Calculated properties

Task: estimate the ωB97M-V//ωB97X-D3(BJ) result for the product complex (PC) for the ligand exchange MoOCl4(g) + AlH(CH3)2(g) → MoH(O)Cl3(g) + Al(CH3)2Cl(g) (singlet) (remark: not checked against measurements).
Answer: ΔH_298 with respect to the isolated reactants -200.2 kJ mol⁻¹

Task: estimate the ωB97M-V//ωB97X-D3(BJ) result for the gas-phase ion-pair formation e⁻ + pyrrolidine → C4H8N⁺ (SMILES [CH]1CCCN1) + H⁻ + e⁻ (remark: not checked against measurements).
Answer: 0 K thermochemical threshold energy 8.26 eV

Task: estimate the HSE06 on r²SCAN geometries result for an O atom (bonded to 2 Ga; to 2 Ga and 1 Zn without the defect; 2.98 Å from the defect) at interstitial H (charge -1; as a hydroxyl; nearest metals Zn at 2.6 Å, Ga at 2.7 Å, In at 2.7 Å, Zn at 2.8 Å and Ga at 2.8 Å) in InGaZnO4 in the amorphous state (remark: such values missed their lab check; a learned potential made the glass; metals trap two of the electrons, and in HSE06 such forms are almost never as stable as charge +1).
Answer: electric quadrupole coupling constant C_Q of the O-17 nucleus -7.28 MHz

Q: What does PBEsol give for S atom adsorption on the (111) surface of Pt [Fm-3m] (unreconstructed, with the A step (close-packed, with a square microfacet), on the vicinal (557) surface with terraces 13.6 Å wide, one S per 8.3 Å of step, with S at the step, bonded to 2 Pt of the step's edge)?
A: The vertical position with respect to the bulk-terminated step edge (positive upward) is 1.38 Å, the lateral offset from the unrelaxed step edge toward the lower terrace is 0.56 Å and the shortest sulfur-platinum distance is 2.19 Å.

Task: estimate the transition-state theory with Eckart tunneling on r²SCAN-D4//ωB97X-D3(BJ) result for the gas-phase reaction Mo(cyclo[CH2CHCHCHCHCHCH])(CO)2 + SiH3OH → MoH(cyclo[CH2CHCHCHCHCHCH])(OSiH3)(CO)2 (second reactant: a molecular model of a lone silanol, in its smallest model; surface modeled: silica) (remark: not checked against measurements).
Answer: log₁₀[k_∞(100 °C)/(cm³ molec⁻¹ s⁻¹)] -13.0, log₁₀[k_∞(200 °C)/(cm³ molec⁻¹ s⁻¹)] -13.5, log₁₀[k_∞(300 °C)/(cm³ molec⁻¹ s⁻¹)] -13.7 and log₁₀[k_∞(400 °C)/(cm³ molec⁻¹ s⁻¹)] -13.9

Task: estimate the PBE0-D3(BJ)//ωB97X-D3(BJ) result for the gas-phase electron-impact dissociative ionization e + CHFCl → CHCl⁺ + F + 2e (remark: not checked against measurements).
Answer: 0 K thermochemical threshold energy 14.04 eV

Task: estimate the HSE06 result for an O–O defect pair (O(i)–O(i)) in monoclinic HfO2 [P21/c] (charge +1, spin 1/2, about C1 symmetry, nucleus: O with 3 Hf at 2.05 to 2.11 Å and 1 O at 2.25 Å, 2.25 Å from the atom with the most spin).
Answer: isotropic hyperfine parameter a for ¹⁷O -25.4 MHz, A_dip(¹⁷O) (A∥ = A_iso + 2A_dip) -19.3 MHz, ¹⁷O NQCC 1.19 MHz, quadrupolar asymmetry parameter η_Q 0.20, Voronoi spin population of the atom 0.110 electrons and s contribution to the site's PAW-sphere spin magnetisation 0.004 electrons

Task: estimate the PBE0-D3(BJ)/SMD//B3LYP-D4 result for HCl-mediated Ti–O bond scission in the TiO2 model cluster TiF3-OTi(OH)3 in water (3 further explicit waters, etchant at 1 mol/L, its parts already together, a path on which the metal first binds the new group) (remark: this method missed its lab check; the change with temperature is unreliable; the metal has fewer neighbors than in many solids, so may react far more easily than its film; the metal may hold too few waters; ωB97M-V's barriers on metals are below measured ones; forms with a further bridge, which can be much lower, were left out).
Answer: log10 of the reaction rate per bond in 1/s from the Eyring equation at 80 °C with the preassociated etchant complex at 1 M 4.9

Task: estimate the r²SCAN+rVV10//rev-vdW-DF2 result for the reaction NHCHCHNH* → NHCHCHN* + H* on Al/Ni-terminated NiAl(110) (remark: not checked against measurements).
Answer: ΔE_rxn (species adsorbed separately) -0.30 eV

Task: estimate the LAK + Landauer transport result for the Σ33 (118)[1-10] symmetric tilt grain boundary in bcc Ta (remark: the same calculation in r2SCAN missed its lab check).
Answer: area-normalized resistance 0.660 fΩ m², mean reflection coefficient for electrons 52.7 % and Landauer conductance divided by cross-sectional area 0.7992 ×10¹⁵ S/m²

Q: What does r²SCAN+rVV10 give for the reaction N-Ta(NMe2)4* + NH3 → N-Ta(NH2)(NMe2)3* + HNMe2 (co-reactant's ligand exchange; following N-H* + Ta(NMe2)5 → N-Ta(NMe2)4* + HNMe2; the grafted Ta is bonded to one NH of the surface) on β-Si3N4(0001) with mixed NH2 (6.0 per nm²) and NH (6.0 per nm²) termination (1.50 nm² cell) (remark: this method missed its lab check on barriers)?
A: The activation barrier relative to the adsorbed state is 0.85 eV, the transition-state energy relative to the separated reactants is 0.50 eV, the reverse activation barrier measured from the adsorbed final state is 0.79 eV and the energetic span of the reaction path, desorption included (largest rise from any state to a later one) is 0.85 eV.

Q: What does ωB97M-V//PBE0-D3(BJ) give for the gas-phase reaction AlF3 + H2O → AlF2(OH) + HF (remark: not checked against measurements; the saddle lies below the separated products; the barrier from the reactants' complex may be much higher)?
A: The H_TS − ΣH(separated reactants) at 298 K, one step is 12.4 kJ mol⁻¹, the ΔG^‡ at 298 K, 1 bar for one step, referenced to isolated reactants is 49 kJ mol⁻¹, the ΔG^‡ at 500 K, 1 bar for one step, referenced to isolated reactants is 76 kJ mol⁻¹ and the ΔG^‡ at 700 K, 1 bar for one step, referenced to isolated reactants is 101 kJ mol⁻¹.